compound  symmetry  functional  interband contribution to ε<sub>2</sub> at 0.5 eV  interband contribution to ε<sub>2</sub> at 0.75 eV  interband contribution to ε<sub>2</sub> at 1 eV  interband contribution to ε<sub>2</sub> at 1.25 eV  interband contribution to ε<sub>2</sub> at 1.5 eV  interband contribution to ε<sub>2</sub> at 2 eV
Ac3Bi2Te  Immm  r2SCAN+rVV10  0.86  0.28  0.15  0.10  0.55  6.3